[DFT-r2SCAN] OsBa2C2 (I4/mmm, tetragonal): ρ_calc = 5.67 g cm⁻³, decomposition energy ΔEd (compound minus competing phases) = 268 meV atom⁻¹, atomization energy per atom = 5.31 eV atom⁻¹, D(EF) = 0.80 per eV per atom
[r2SCAN+rVV10] Mg2CrBi (I4/mmm): cell volume per atom = 22 A^3/atom
[DFT-r2SCAN] Sn2Sr5Ge (I4/mmm, tetragonal): formation energy from the elements = -0.5 eV atom⁻¹
[r2SCAN+U] NiYO2 (C2/m, monoclinic): magnetic moment = 0.0 μB/atom